Calculated properties

Compound	Symmetry	Functional	Remark	Result
ZrTiIr<sub>6</sub>	P4/mmm	PBEsol	without LO-TO splitting	top zone-centre optical mode 245 cm-1
Hf<sub>2</sub>Nb<sub>5</sub>VS<sub>12</sub>	P1	r2SCAN	-	volume 21 Å³ per atom
YP<sub>5</sub>	P2<sub>1</sub>/m	MACE-MPA-0 (machine-learned potential)	-	lowest optical-branch frequency at the BZ center (negative for an imaginary mode) 88.77 cm-1
Mo2Ru4AgAl	R-3m	HSE06	-	volume 14 Å³ per atom
LaCu<sub>2</sub>SiAs	I4mm	r2SCAN+SOC	-	volume 18 Å³ per atom
In4GaPAs4	R3m	PBEsol	-	a-axis lattice constant 4.214 angstrom; lattice parameter c 51.70 angstrom; ρ<sub>calc</sub> 5.385 g/cm3; nearest-neighbor distance averaged over all atoms 2.547 angstrom
Rb<sub>2</sub>Li<sub>2</sub>TeSe	Imma	r2SCAN	-	volume 30 Å³ per atom
NbV<sub>2</sub>Mo	F-43m	rSCAN	-	mean density of states in a window of roughly ±0.2 eV centred on E<sub>F</sub> 1.332 states/eV per atom; average band velocity magnitude at E<sub>F</sub> 4.256 10⁵ m/s